Simulation summary

gas-phase ion-pair formation e⁻ + HfMeCl2 → HfMeCl⁺ + Cl⁻ + e⁻ | CCSD(T)//ωB97X-D3(BJ) (remark: not checked against measurements) | thermochemical threshold Eth(0 K) 8.71 eV
gas-phase DEA reaction POI2 + e⁻ → POI⁻ + I | r²SCAN-D4//ωB97X-D3(BJ) (remark: not checked against measurements) | thermochemical threshold Eth(0 K) -0.95 eV
the gas-phase dissociative ionization e⁻ + AlF(NH2)2 → AlF(NH2)⁺ + NH2 + 2 e⁻ | r²SCAN-D4//ωB97X-D3(BJ) (remark: not checked against measurements) | thermochemical threshold Eth(0 K) 12.07 eV
the gas-phase dissociative ionization e⁻ + ReF5 → ReF4⁺ + F + 2 e⁻ | CCSD(T)//ωB97X-D3(BJ) (remark: not checked against measurements) | thermochemical threshold Eth(0 K) 13.88 eV
gas-phase dissociative ionization e⁻ + 4-MeOC6H4NH2 → C7H8NO⁺ (SMILES COc1ccc([NH])cc1) + H + 2 e⁻, parent molecule: 4-methoxyaniline | ωB97M-V//ωB97X-D3(BJ) | thermochemical threshold Eth(0 K) 10.75 eV
gas-phase ion-pair formation e⁻ + YCl3(OMe2) → YCl2(OMe2)⁺ + Cl⁻ + e⁻ | r²SCAN-D4//ωB97X-D3(BJ) (remark: not checked against measurements) | thermochemical threshold Eth(0 K) 7.46 eV
dissociative electron attachment to gas-phase Si(NC4H8) giving NC4H8⁻ and Si, ligand: pyrrolidino | ωB97M-V//ωB97X-D3(BJ) (remark: not checked against measurements) | thermochemical threshold Eth(0 K) 3.38 eV
the gas-phase dissociative ionization e⁻ + CH3CF3 → CF3⁺ + CH3 + 2 e⁻, parent molecule: 1,1,1-trifluoroethane | CCSD(T)//ωB97X-D3(BJ) | thermochemical threshold Eth(0 K) 13.41 eV
gas-phase dissociative electron attachment e⁻ + tBu-amd → (CH3)3CNCNC(CH3)3 + CH3⁻, parent molecule: the neutral radical of the N,N'-di-tert-butylacetamidinato ligand | PBE0-D3(BJ)//ωB97X-D3(BJ) (remark: not checked against measurements) | thermochemical threshold Eth(0 K) 0.75 eV
gas-phase dissociative ionization e⁻ + HfCp2(NH2)2 → HfCp2(NH2) + NH2⁺ + 2 e⁻ | r²SCAN-D4//ωB97X-D3(BJ) (remark: not checked against measurements) | thermochemical threshold Eth(0 K) 14.61 eV
gas-phase dissociative ionization e⁻ + PtMe2 → PtMe⁺ + CH3 + 2 e⁻ | PBE0-D3(BJ)//ωB97X-D3(BJ) (remark: not checked against measurements; lacks the spin-orbit correction) | thermochemical threshold Eth(0 K) 11.78 eV
gas-phase ion-pair formation e⁻ + InH2Me → InHMe⁺ + H⁻ + e⁻ | CCSD(T)//ωB97X-D3(BJ) (remark: not checked against measurements) | thermochemical threshold Eth(0 K) 8.55 eV